Crystal  Space group  Case  Method  Theoretical band gap [eV]
(100)-oriented AuPS4 surface  I-4, no. 82  16.4 Å slab  vdW-DF-cx  0.24
(11-20)-oriented Al2CO surface  P-6m2, no. 187  5.2 Å slab  DFT-r2SCAN  2.11